DFT results

| crystal | space group | theory | remark | ΔE_f [eV atom⁻¹] |
|---|---|---|---|---|
| In3B3N4P2 | P3m1 | r2SCAN+rVV10 | - | 0.02 |
| tetragonal B4N2AsSb | P-4m2 | WC | doubtful: it includes the strain energy of another functional's geometry | 0.35 |
| InAl2 | P-3m1 | PET-MAD-S 1.6 (machine-learned potential) | - | 0.15 |
| monoclinic LaSc3As4S4 | Pm | DFT (PBEsol) | - | -1.39 |